Simulation summary

crystal & space group & case & theory & remark & result & experiment \\
\hline
CaC$_{2}$-I & - & (110) facet, film thickness 8.1 Å & PBEsol+D3 & - & ionization potential (IP) 4.93 eV & - \\
beta-tin Si & No. 141 & substitutional As atom, sublattice concentration 1/32 & revTPSS & - & density of states within about 0.4 eV of the Fermi energy 0.380 states/eV per atom & - \\
Ta2W3N5 & P-6m2 & Nb substituting for W (site 2 of 2), 1 in 12 & GGA-PBE & - & lattice parameter a 2.914 Å; lattice parameter c 14.45 Å; ⟨d$_{NN}$⟩ (dopant site, 6-fold coordination) 2.248 Å; relative change in volume per atom 0.209 % & - \\
MgCdZn2S4 & P3m1 & (11-20) surface, 9.8 Å film & GGA-PBEsol & - & EA 3.73 eV & - \\
calcium lead oxide (Ca$_{2}$PbO$_{4}$) & No. 55 & (010) facet, film thickness 14.6 Å & MS2 & - & EA 3.24 eV & - \\
yttrium scandium aluminum nitride (YSc$_{2}$AlN$_{4}$) & No. 160 & (11$\bar{2}$0) facet, film thickness 6.3 Å & LDA & - & EA 2.58 eV & - \\
yttrium scandium nitride (YSc$_{4}$N$_{5}$) & No. 139 & Cd incorporated on the Y sublattice, sublattice concentration 1/5 & r²SCAN & - & density of states within about 0.4 eV of the Fermi energy 0.111 states/eV per atom & - \\
tin molybdenum sulfide (SnMoS$_{4}$) & No. 187 & neutral missing S atom (next to 3 Mo), 24-atom supercell at +2.4% equibiaxial strain parallel to (0001), pure elements as reservoirs & MACE-MPA-0 (machine-learned potential) & doubtful: it includes the strain energy of another functional's geometry & formation energy E$_{f}$ 2.44 eV & - \\
TaWGe$_{2}$Si$_{2}$ & No. 38 & (010) facet, film thickness 9.3 Å & GGA-PBEsol & - & γ$_{surf}$ 2.20 J/m^2 & - \\
BN & - & Si incorporated on the B sublattice in a sheet, doped with 25% silicon & r²SCAN & doubtful & EA 3.26 eV & - \\
zirconium platinum germanide (ZrPtGe$_{2}$) & No. 31 & neutral interstitial Zr, 32-site supercell & r²SCAN & - & density of states within about 0.4 eV of the Fermi energy 0.389 states/eV per atom & - \\
SnGeTe$_{3}$ & No. 14 & - & optB88-vdW & doubtful: the gap is so narrow that the bands may be inverted & hole effective mass (harmonic mean over directions) 0.746 m_0 & - \\
TiZrCN & P4/mmm & neutral N vacancy, 32-atom cell & r²SCAN & - & density of states within about 0.4 eV of the Fermi energy 0.281 states/eV per atom & - \\
ordered Zr$_{0.5}$Ti$_{0.5}$SiO$_{4}$ & No. 1 & - & GGA-PBE & - & average volume per atom 21.9 Å3/atom & - \\
CaF2-type CoSi$_{2}$ & - & - & GGA-PBE & - & lattice parameter a 5.359 Å; crystal density 4.968 g cm⁻³; mean nearest-neighbour distance 2.320 Å; mean Si–neighbor distance (4 nearest neighbors) 2.320 Å & a = 5.36 Å (fluorite, 298 K), density 4.94 g/cm³ (cubic, theoretical density) \\
ordered Si$_{2}$Ge$_{0.5}$Sn$_{0.5}$C & No. 156 & - & PET-MAD-S 1.6 (machine-learned potential) & - & second-order elastic constant C$_{44}$ 49.72 GPa; highest Gamma-point phonon wavenumber of the calculated cell 758.7 cm^-1; enthalpy of mixing ΔH$_{mix}$ from the P3m1 end members Si$_{4}$Ge$_{3}$Sn and Si$_{4}$C$_{3}$Sn 114.4 meV per atom & - \\
Hf3WO8 & P1 & - & CHGNet 0.3.0 (machine-learned potential) & - & bulk modulus K 175 GPa & - \\
ordered Al$_{0.5}$Ga$_{0.5}$Cl$_{3}$ & No. 5 & - & PBE0@PBE & - & theoretical VBM–CBM gap 5.86 eV & - \\
ZrMoN2 & P-6m2 & - & PET-OMAD-S (machine-learned potential) & - & average volume per atom 10.7 Å3/atom & - \\
willemite-II Si3N4 & I-43d & O substituting for N, 6.25% O & HSE & - & theoretical largest E$_{g}$ near the Fermi energy 5.028 eV; theoretical HOMO-LUMO gap 0.000 eV & undoped Si3N4 (amorphous): band gap 5.0 eV (298 K) \\
tetragonal rutile SnO$_{2}$ & - & neutral interstitial H atom, in the tin-rich limit, using a cell of 24 atoms & GGA-PBEsol & - & formation energy E$_{f}$ 0.44 eV & - \\
RuSeTe & Pmn21 & (100) surface, 7.9 Å film & HSE & doubtful: the step to a band edge, which was taken from another method's bands, may not hold here & theoretical VBM–CBM gap 0.67 eV & - \\
ordered SnS$_{0.5}$Se$_{0.5}$ & No. 166 & Cl incorporated on the Se sublattice, doped with 14.3% chlorine & GGA-PBEsol & - & lattice parameter a 4.151 Å; lattice parameter c 20.51 Å; ⟨d$_{NN}$⟩ (dopant site, 6-fold coordination) 3.068 Å; relative change in volume per atom 2.054 % & - \\
vacancy-ordered double perovskite Cs$_{2}$HfCl$_{6}$ & - & (111) facet, film thickness 11.9 Å & GGA-PBE & - & EA 2.53 eV & - \\